Crystal, Space group, Functional, Effective density of valence states at 300 K [per cm³], Distance to the next valence band of its spin [eV], Distance to the valence top of the other spin [eV]
Na3EuF7, Cm, DFT (r2SCAN), 4.4e+20, 0.00, 0.15
(NH4)2RuCl6, Fm-3m, r²SCAN+rVV10, 5.3e+20, 1.06, 0.54